DFT results

formula, space group, method, remark, ΔH_mix relative to K2NaBP2 (C2/m) and K2LiBP2 (C2/m) [meV/atom]
LiNaK4B2P4, Cm, HSE06, doubtful: it includes the strain energy of another functional's geometry, 5.461